Computed values

tetragonal Br2CuO2Sr2(100) in I4/mmm, tetragonal, film thickness 10.0 Å; PBE; mean distance to the closest neighbouring atom 2.395 Å; film thickness measured between the outermost atomic centers 8.721 Å; minimum atomic pair distance r_min 1.861 Å
monoclinic As2O3 in P2_1/c, monoclinic, isolated sheet, 2-layer slab; PBE+D3(BJ); mean distance to the closest neighbouring atom 1.818 Å; separation of the outermost nuclei along the surface normal 6.926 Å; average spacing between neighboring layers 4.420 Å
trigonal N2VW(10-10) in P-3m1, trigonal, film thickness 9.7 Å; PBE; mean distance to the closest neighbouring atom 2.054 Å; film thickness measured between the outermost atomic centers 8.577 Å; minimum atomic pair distance r_min 1.974 Å
orthorhombic NiSn8Zn(100) in C222, orthorhombic, film thickness 6.5 Å; PBE; mean distance to the closest neighbouring atom 2.733 Å; film thickness measured between the outermost atomic centers 4.211 Å; minimum atomic pair distance r_min 2.606 Å
tetragonal MgO(100) in P4_2/mnm, tetragonal, film thickness 5.6 Å; PBE; mean distance to the closest neighbouring atom 1.880 Å; film thickness measured between the outermost atomic centers 2.309 Å; minimum atomic pair distance r_min 1.880 Å
trigonal IrRu(10-10) in P-3m1, trigonal, film thickness 4.7 Å; PBEsol; mean distance to the closest neighbouring atom 2.592 Å; film thickness measured between the outermost atomic centers 2.832 Å; minimum atomic pair distance r_min 2.573 Å
trigonal HfTe2 in P-3m1, trigonal, isolated sheet, 1-layer; PBE+D3(BJ); mean distance to the closest neighbouring atom 2.879 Å; separation of the outermost nuclei along the surface normal 3.597 Å; lattice parameter a 3.893 Å
C54 Ge2Ti(001) in Fddd, orthorhombic, film thickness 6.6 Å; PBE; mean distance to the closest neighbouring atom 2.652 Å; film thickness measured between the outermost atomic centers 4.594 Å; minimum atomic pair distance r_min 2.583 Å
cubic GeO2(001) in Pa-3, cubic, film thickness 4.8 Å; PBE; mean distance to the closest neighbouring atom 1.845 Å; film thickness measured between the outermost atomic centers 3.910 Å; minimum atomic pair distance r_min 1.796 Å
orthorhombic CdCl2(001) in Pnnm, orthorhombic, film thickness 7.8 Å; r²SCAN; mean distance to the closest neighbouring atom 2.523 Å; film thickness measured between the outermost atomic centers 7.032 Å; minimum atomic pair distance r_min 2.521 Å
rhombohedral ordered Ga0.5Al0.5Sb(11-20) in R3m, rhombohedral, film thickness 13.0 Å; PBEsol; mean distance to the closest neighbouring atom 2.647 Å; film thickness measured between the outermost atomic centers 11.49 Å; minimum atomic pair distance r_min 2.626 Å
Ge2ScSbTe5 in Cm, (010) surface, 5.9 Å film; PBEsol; mean distance to the closest neighbouring atom 2.748 Å; film thickness measured between the outermost atomic centers 3.561 Å; minimum atomic pair distance r_min 2.711 Å
stishovite (O2Si) in P4_2/mnm, tetragonal, (110) facet, film thickness 6.0 Å; PBE; mean distance to the closest neighbouring atom 1.710 Å; film thickness measured between the outermost atomic centers 5.541 Å; minimum atomic pair distance r_min 1.669 Å
monoclinic La2O6ScY(010) in Cm, monoclinic, film thickness 3.7 Å; LDA; mean distance to the closest neighbouring atom 2.093 Å; film thickness measured between the outermost atomic centers 3.344 Å; minimum atomic pair distance r_min 1.923 Å
TaOs2Al in Fm-3m, (110) surface, 8.7 Å film; PBEsol; mean distance to the closest neighbouring atom 2.603 Å; film thickness measured between the outermost atomic centers 6.844 Å; minimum atomic pair distance r_min 2.551 Å
hexagonal PdSiTi4(11-20) in P-6m2, hexagonal, film thickness 6.7 Å; PBE; mean distance to the closest neighbouring atom 2.560 Å; film thickness measured between the outermost atomic centers 4.645 Å; minimum atomic pair distance r_min 2.516 Å
rhombohedral Hf3N2(11-20) in R3m, rhombohedral, film thickness 9.6 Å; PBE; mean distance to the closest neighbouring atom 2.153 Å; film thickness measured between the outermost atomic centers 8.029 Å; minimum atomic pair distance r_min 2.019 Å
VCoNiSi3 in R3m, (11-20) surface, 5.7 Å film; PBEsol; mean distance to the closest neighbouring atom 2.271 Å; film thickness measured between the outermost atomic centers 3.880 Å; minimum atomic pair distance r_min 2.233 Å
rhombohedral NbSTe in R3m, rhombohedral, isolated sheet, 4-layer slab; PBE+D3(BJ); mean distance to the closest neighbouring atom 2.572 Å; separation of the outermost nuclei along the surface normal 22.48 Å; average spacing between neighboring layers 6.364 Å
pyrolusite (MnO2), (001) facet, film thickness 5.8 Å; PBE (remark: not the ground state); mean distance to the closest neighbouring atom 1.785 Å; film thickness measured between the outermost atomic centers 4.523 Å; minimum atomic pair distance r_min 1.750 Å
monoclinic Mo4S5SeTe2 in Cm, monoclinic, isolated sheet, 1-layer; r2SCAN+D3(BJ); mean distance to the closest neighbouring atom 2.460 Å; separation of the outermost nuclei along the surface normal 3.615 Å; lattice parameter a 3.277 Å; lattice parameter b 11.29 Å
orthorhombic BrGe2P in Pmn2_1, orthorhombic, isolated sheet, 2-layer slab; rev-vdW-DF2; mean distance to the closest neighbouring atom 2.500 Å; separation of the outermost nuclei along the surface normal 19.60 Å; average spacing between neighboring layers 11.01 Å
orthorhombic C3NbTa2(001) in Immm, orthorhombic, film thickness 9.4 Å; PBEsol; mean distance to the closest neighbouring atom 2.160 Å; film thickness measured between the outermost atomic centers 7.900 Å; minimum atomic pair distance r_min 2.084 Å
rutile IrO2(100), film thickness 11.4 Å; PBE; mean distance to the closest neighbouring atom 1.969 Å; film thickness measured between the outermost atomic centers 11.01 Å; minimum atomic pair distance r_min 1.954 Å
InGaAsSb in R3m, (11-20) surface, 4.4 Å film; PBE; mean distance to the closest neighbouring atom 2.551 Å; film thickness measured between the outermost atomic centers 2.840 Å; minimum atomic pair distance r_min 2.472 Å
monoclinic BiIn2Sb(010) in P2_1/m, monoclinic, film thickness 7.2 Å; PBEsol; mean distance to the closest neighbouring atom 3.106 Å; film thickness measured between the outermost atomic centers 4.832 Å; minimum atomic pair distance r_min 3.002 Å
SnSi3CGe3 in Cm, (010) surface, 7.7 Å film; PBEsol; mean distance to the closest neighbouring atom 2.160 Å; film thickness measured between the outermost atomic centers 6.990 Å; minimum atomic pair distance r_min 1.790 Å
tetragonal GeMoSi3W(110) in P4mm, tetragonal, film thickness 9.1 Å; PBEsol; mean distance to the closest neighbouring atom 2.534 Å; film thickness measured between the outermost atomic centers 7.325 Å; minimum atomic pair distance r_min 2.480 Å
L10 PdPt(101), film thickness 11.4 Å; PBE; mean distance to the closest neighbouring atom 2.764 Å; film thickness measured between the outermost atomic centers 9.197 Å; minimum atomic pair distance r_min 2.744 Å
Fe3Ni4 in C2/m, (001) surface, 17.4 Å film; PBE; mean distance to the closest neighbouring atom 2.460 Å; film thickness measured between the outermost atomic centers 16.33 Å; minimum atomic pair distance r_min 2.406 Å
rhombohedral ordered Ga0.2Al0.8Sb(11-20) in R3m, rhombohedral, film thickness 6.6 Å; PBE; mean distance to the closest neighbouring atom 2.690 Å; film thickness measured between the outermost atomic centers 4.936 Å; minimum atomic pair distance r_min 2.676 Å
rhombohedral AlCo(10-10) in R-3m, rhombohedral, film thickness 3.9 Å; PBEsol; mean distance to the closest neighbouring atom 2.348 Å; film thickness measured between the outermost atomic centers 2.700 Å; minimum atomic pair distance r_min 2.319 Å